TiSc2B5 (Cmcm, No. 63) (spin-orbit: if heavy) was studied in r²SCAN, where its 300 K resistivity of 8-nm-wide square nanowires from r2SCAN, corrected for spin-orbit interaction where applicable equals 17.1 micro-ohm cm.

Within r²SCAN, Al2GaNi2 (I4mm, No. 107) is found to have a 300 K resistivity of 8-nm-wide square nanowires from r2SCAN, corrected for spin-orbit interaction where applicable of 22.4 micro-ohm cm, an electron transport relaxation time τtr at 300 K (Drude model, r2SCAN, incl. any SOC correction) of 11.8 fs, a ρph(77 K) from Ziman's formula (r2SCAN, with any SOC correction) of 2.23 micro-ohm cm, a bare plasma frequency from the r2SCAN functional, after any correction for spin-orbit effects of 5.65 eV, a phonon-limited TCR at 300 K (r2SCAN, including any SOC correction) of 0.359 % per K and a ρ_max/ρ_min over directions (r2SCAN, SOC-corrected where applicable) of 1.33.

Zr2TiN (Immm) was studied in r²SCAN, where its 300 K resistivity of 8-nm-wide square nanowires from r2SCAN, corrected for spin-orbit interaction where applicable equals 29.4 micro-ohm cm, its electron transport relaxation time τtr at 300 K (Drude model, r2SCAN, incl. any SOC correction) equals 11.2 fs, its ρph(77 K) from Ziman's formula (r2SCAN, with any SOC correction) equals 4.41 micro-ohm cm, its bare plasma frequency from the r2SCAN functional, after any correction for spin-orbit effects equals 3.52 eV, its temperature coefficient of resistivity (TCR) due to electron-phonon scattering at 300 K equals 0.387 % per K and its ρ_max/ρ_min over directions (r2SCAN, SOC-corrected where applicable) equals 2.52.

Within r²SCAN, Be4Cu (I4/m, No. 87) (spin-orbit: if heavy) is found to have a 300 K resistivity of 8-nm-wide square nanowires from r2SCAN, corrected for spin-orbit interaction where applicable of 14.4 micro-ohm cm.

Within r²SCAN, Al3Be17Co4 (P-4m2, No. 115) is found to have a 300 K resistivity of 8-nm-wide square nanowires from r2SCAN, corrected for spin-orbit interaction where applicable of 58.4 micro-ohm cm, an electron transport relaxation time τtr at 300 K (Drude model, r2SCAN, incl. any SOC correction) of 27.8 fs, a ρph(77 K) from Ziman's formula (r2SCAN, with any SOC correction) of 1.04 micro-ohm cm, a bare plasma frequency from the r2SCAN functional, after any correction for spin-orbit effects of 2.52 eV, a temperature coefficient of resistivity (TCR) due to electron-phonon scattering at 300 K of 0.525 % per K and a ρ_max/ρ_min over directions (r2SCAN, SOC-corrected where applicable) of 1.36.

Be2Nb2ZrGe2 (Immm, No. 71) (spin-orbit: if heavy) was studied in r²SCAN, where its 300 K resistivity of 8-nm-wide square nanowires from r2SCAN, corrected for spin-orbit interaction where applicable equals 58.2 micro-ohm cm.

Within r²SCAN, LiNbGa2 (P4/mmm) (spin-orbit: if heavy) is found to have a 300 K resistivity of 8-nm-wide square nanowires from r2SCAN, corrected for spin-orbit interaction where applicable of 25.8 micro-ohm cm.

Be2TiZr3B6 (P6/mmm, No. 191) (spin-orbit: if heavy) was studied in r²SCAN, where its 300 K resistivity of 8-nm-wide square nanowires from r2SCAN, corrected for spin-orbit interaction where applicable equals 26.6 micro-ohm cm.

Ti3InN2 (P63/mmc, No. 194) was studied in r²SCAN, where its 300 K resistivity of 8-nm-wide square nanowires from r2SCAN, corrected for spin-orbit interaction where applicable equals 95.7 micro-ohm cm, its electron transport relaxation time τtr at 300 K (Drude model, r2SCAN, incl. any SOC correction) equals 8.0 fs, its ρph(77 K) from Ziman's formula (r2SCAN, with any SOC correction) equals 5.57 micro-ohm cm, its bare plasma frequency from the r2SCAN functional, after any correction for spin-orbit effects equals 2.82 eV, its temperature coefficient of resistivity (TCR) due to electron-phonon scattering at 300 K equals 0.449 % per K and its ρ_max/ρ_min over directions (r2SCAN, SOC-corrected where applicable) equals 1.04.

YGeSi (Cmcm) (spin-orbit: if heavy) was studied in r²SCAN, where its 300 K resistivity of 8-nm-wide square nanowires from r2SCAN, corrected for spin-orbit interaction where applicable equals 29.2 micro-ohm cm.

Within r²SCAN, Ga4NiKAs2 (R-3m, No. 166) (spin-orbit: if heavy) is found to have a 300 K resistivity of 8-nm-wide square nanowires from r2SCAN, corrected for spin-orbit interaction where applicable of 28.1 micro-ohm cm.

Within r²SCAN, Pd4YCa3 (Im-3m, No. 229) (spin-orbit: if heavy) is found to have a 300 K resistivity of 8-nm-wide square nanowires from r2SCAN, corrected for spin-orbit interaction where applicable of 22.7 micro-ohm cm.